{"formula": "Hf3Ta2Ge3", "sg": "P63/mcm", "case": "Pb substituting for Ge, 1 in 12", "xc": "PET-MAD-S 1.6 (machine-learned potential)", "substitution energy [eV]": 2.19}
{"formula": "NbHf3S8", "sg": "P-3m1", "case": "arsenic substituting for sulfur (site 3 of 4), 1/24 substitution", "xc": "HSE06+D3(BJ)", "substitution energy [eV]": 3.41}
{"formula": "orthorhombic Al6Mn", "case": "palladium substituting for manganese, 1/6 substitution", "xc": "TPSS", "remark": "doubtful: it includes the strain energy of another functional's geometry", "substitution energy [eV]": -0.40}
{"formula": "TaTiO4", "sg": "Cmm2", "case": "zirconium substituting for titanium (site 2 of 3), 1/6 substitution", "xc": "r2SCAN", "substitution energy [eV]": -0.52}
{"formula": "β-MoGe2", "sg": "I4/mmm", "case": "V substituting for Mo, 1 in 9", "xc": "r2SCAN+rVV10", "substitution energy [eV]": 0.04}
{"formula": "chalcopyrite cadmium germanium arsenide", "case": "ruthenium substituting for germanium, 1/8 substitution", "xc": "PBEsol", "substitution energy [eV]": 1.11}
{"formula": "AlLa2SrO", "sg": "P2/m", "case": "nitrogen substituting for oxygen, 1/6 substitution", "xc": "r2SCAN+D4", "substitution energy [eV]": 2.79}
{"formula": "PdGeSe3", "sg": "C2/m", "case": "Si substituting for Ge, 1 in 6", "xc": "HSE06", "remark": "doubtful: it includes the strain energy of another functional's geometry", "substitution energy [eV]": -0.56}
{"formula": "Sn2La6NO", "sg": "Fm-3m", "case": "arsenic substituting for nitrogen, 1/4 substitution", "xc": "PBEsol", "remark": "doubtful", "substitution energy [eV]": 2.79}
{"formula": "Pd3Hf", "sg": "Pm-3m", "case": "zirconium substituting for hafnium, 1/8 substitution", "xc": "LDA", "remark": "doubtful: it includes the strain energy of another functional's geometry", "substitution energy [eV]": 0.26}
{"formula": "D024 ZrPt3", "sg": "P63/mmc", "case": "Ta substituting for Zr (site 2 of 2), 1 in 8", "xc": "PBEsol", "substitution energy [eV]": 1.73}
{"formula": "RhNb3", "sg": "P4/mmm", "case": "tungsten substituting for niobium (next to 8 Nb), 1/24 substitution", "xc": "vdW-DF3-opt1", "remark": "doubtful: it includes the strain energy of another functional's geometry", "substitution energy [eV]": 0.17}
{"formula": "NbTaN", "sg": "P-3m1", "case": "tungsten substituting for niobium, 1/8 substitution", "xc": "PET-OMat-S (machine-learned potential)", "substitution energy [eV]": 1.26}
{"formula": "LiNbO3-type magnesium titanate", "sg": "R3c", "case": "germanium substituting for titanium, 1/8 substitution", "xc": "PET-OMat-S+D3(BJ) (machine-learned potential)", "substitution energy [eV]": 4.21}
{"formula": "CoLaBN", "sg": "P4/nmm", "case": "carbon substituting for boron, 1/8 substitution", "xc": "r2SCAN", "substitution energy [eV]": 1.00}
{"formula": "Au3Sb2", "sg": "R-3m", "case": "gallium substituting for antimony, 1/14 substitution", "xc": "PBEsol", "substitution energy [eV]": -0.10}
{"formula": "ScLiC2O6", "sg": "R-3", "case": "boron substituting for carbon, 1/8 substitution", "xc": "r2SCAN+D3(BJ)", "substitution energy [eV]": -0.53}
{"formula": "Hf5N2", "sg": "P-1", "case": "Bi substituting for Hf (site 3 of 3), 1 in 20", "xc": "MS-PBEl", "remark": "doubtful: it includes the strain energy of another functional's geometry", "substitution energy [eV]": 3.51}
{"formula": "enargite-type copper selenophosphate", "case": "gallium substituting for copper (site 1 of 2), 1/12 substitution", "xc": "HSE06", "remark": "doubtful: it includes the strain energy of another functional's geometry", "substitution energy [eV]": 1.22}
{"formula": "Al4RhRu3", "sg": "P4/mmm", "case": "tin substituting for aluminum (next to 4 Rh and 4 Ru), 1/16 substitution", "xc": "r2SCAN+SOC", "substitution energy [eV]": 1.56}
{"formula": "Hf2Zr2S3Se5", "sg": "P1", "case": "Br substituting for Se (site 4 of 5), 1 in 10", "xc": "optB88-vdW", "remark": "doubtful: it includes the strain energy of another functional's geometry", "substitution energy [eV]": -0.42}
{"formula": "Ag3RbSe2", "sg": "P-3m1", "case": "bromine substituting for selenium, 1/12 substitution", "xc": "HSE06", "substitution energy [eV]": 0.99}
{"formula": "Rh2O3(II)-type Fe2O3", "sg": "Pbcn", "case": "Mn substituting for Fe, 1 in 16", "xc": "r2SCAN", "substitution energy [eV]": -1.00}
{"formula": "Hf2Al2Si2C5", "sg": "R3m", "case": "Pb substituting for Al (3-fold site), 1 in 8", "xc": "PET-OMat-S (machine-learned potential)", "substitution energy [eV]": 5.73}